Crystal	Space group	System	Functional	Remark	E_vac − E_F [eV]
CoPd₃	I4/mmm	(100) face, 3.8 Å film	r2SCAN	-	4.77
IrCu₃	R3̄m	(112̄0) face, 6.5 Å film	r²SCAN+SOC	-	4.56
TaV2Co5	I4/mmm	(100) surface, 7.2 Å film	r2SCAN	-	4.57
LaIrZn	P-6m2	(11-20) surface, 10.8 Å film	HSE06	-	3.24
BiTeSe₄	P2/m	sheet, 4 layers	r2SCAN	-	5.82
HfSn₄SSe₉	-	Al substitutional on Sn (site 2 of 4) in a sheet, 12.5% Al	LDA	doubtful	6.22
CaIr₂Sn₂	P4/nmm	(110) face, 8.7 Å film	HSE06	-	4.21
V₄Mo	R3̄m	(0001) face, 17.4 Å film	HSE06	-	3.86
Sc₂NiAl₄Si₂	I4/mmm	(101) face, 7.8 Å film	r2SCAN	-	4.24
Pd2NiGe4	R-3m	(11-20) surface, 7.7 Å film	PBEsol	-	4.66
SrTl₃	-	(111) film, about 8 Å thick, with La for the outermost Sr	r2SCAN	-	3.44
Hf₄RhIn	P4/mmm	(110) face, 9.1 Å film	MVS	-	4.18
Pd₂NiTe₆	P3̄1m	(101̄0) face, 17.9 Å film	HSE06	-	4.74
TaMo₃S₄Se₄	-	Te substitutional on S (site 2 of 4) in a sheet, 1 in 12	PBEsol	doubtful	5.33
TiAl₆	C2/m	(100) face, 4.7 Å film	PBEsol	-	3.97
CoCu₂	P2/m	(001) face, 6.2 Å film	HSEsol	doubtful: the run may have ended in a false, metastable or unconverged electronic or spin state	4.78
Zr₂Ti₂N₃	C2/m	(001) face, 10.2 Å film	HSE12	-	3.49
Fe₂Ga₃	P3̄m1	(0001) face, 9.8 Å film	PBEsol	-	4.51
La₂Pd₄InAl	P3̄m1	(101̄0) face, 11.7 Å film	WC	-	3.11
AuIn₈	I4/mmm	(110) face, 13.9 Å film	PBEsol	-	4.12
Y₄CuIn	P2₁/m	(110) face, 8.3 Å film	r2SCAN	doubtful: the cells may differ in a second way, such as a distortion that only some of them made, so their differences needn't come from the stated change	3.26
Sc₃CoIn₂	P4/mmm	(110) face, 9.0 Å film	vdW-DF2	-	3.49
TiRu₆Al₅	Cmmm	(010) face, 6.3 Å film	HSE06	-	4.75
TaFe₄Al₃	P4/mmm	(110) face, 6.2 Å film	HSE06	-	4.68
Ca₂Mg₃Au₂Ga	Cm	(010) face, 8.7 Å film	SOGGA	-	3.36
Ti₂CrZn	P4/mmm	(110) face, 6.5 Å film	HSE06	-	4.35
ZrTa5Mo6	Immm	(001) surface, 6.8 Å film	PBEsol	-	4.81
TaMnFeSn	F4̄3m	(110) face, 6.4 Å film	PBEsol	doubtful	4.55
Hf₆Sb₂As	-	(10-10) film, about 13 Å thick (on the ordered crystal's own axes)	r2SCAN	-	4.03
Ca₄S₃	R3̄m	(101̄1) face, 10.2 Å film	PBEsol	-	3.72
Au3InSb2	I4/mmm	(110) surface, 8.4 Å film	LDA	-	4.64
Sr₃Cu₄Al₂	C2/m	(110) face, 8.0 Å film	PBEsol	-	2.87